First-principles data

Within hybrid DFT (HSE06), a (001)-oriented A15 Fe surface (space group #223) (t_film = 7.2 Å) is found to have a net spin moment of 2.98 μ_B/atom.